Calculated properties

V_O migration in θ-Al2O3 (q = +2) was studied in r2SCAN (remark: not checked against measurements), where its migration energy for a single jump over the third-shortest distance (2.70 Å) equals 2.76 eV. A (100) slab of bismuth scandium sulfide BiSc3S6 (P21/m, No. 11) (terminated by S over Sc, S and S, from the bulk band edges) was studied in r2SCAN, where its E_vac − E_VBM equals 5.64 eV. N on Se's site in Ba2B4Se13 (P21/c) (site 4e at 0.09 0.12 0.49) was studied in r2SCAN with HSE06 band edges, where its unpaired-spin count for q = +1 equals 0.00, its unpaired-spin count for q = 0 equals 1 and its unpaired-spin count for q = -1 equals 0.00. Within r2SCAN, a (0001) slab of zirconium nickel antimonide Zr5NiSb3 (P63/mcm, No. 193) (terminated by Zr2Ni over Zr3Sb3) is found to have a vacuum work function of 3.11 eV.